Computed values

Within DFT (PBEsol), Mg2Hg4SeS5 (space group Cm) (remark: doubtful: it relaxed to a cell whose proportions differ from the given one's by over 8%) is found to have a mean electron effective mass of 0.07 m_e.
ordered Na$_{0.5}$Li$_{1.5}$Te (space group P-4m2) was studied in rMGGAC (remark: doubtful), where its mean electron effective mass equals 0.40 m_e.
Within DFT (PBEsol), InRbS$_{2}$ (space group I4/mcm) is found to have a mean electron effective mass of 0.27 m_e.
Within DFT-LDA, Ag$_{3}$GaIn$_{2}$O$_{6}$ (space group C2/m) is found to have a mean electron effective mass of 0.33 m_e.